Computed values

* La2SbTe3 (P4/nmm), point defect Sb_Te^{×} (site 2 of 3), vs. pure elements, 24 atoms/cell: PET-OMAD-S (machine-learned potential) defect formation enthalpy ΔHf 1.02 eV
* RaWF6 (R-3m), neutral F interstitial, 24-atom cell, from the pure elements: PET-MAD-S 1.6 (machine-learned potential) defect formation enthalpy ΔHf -4.58 eV
* In6N5As (P31m), point defect As_In^{×} (site 3 of 3), vs. pure elements, 36 atoms/cell: DFT (PBEsol) defect formation enthalpy ΔHf 1.67 eV
* La4PoTe3 (Pm-3m), point defect V_Te^{×}, vs. pure elements, 32 atoms/cell: hybrid DFT (HSE06) (remark: doubtful: it includes the strain energy of another functional's geometry) defect formation enthalpy ΔHf 4.22 eV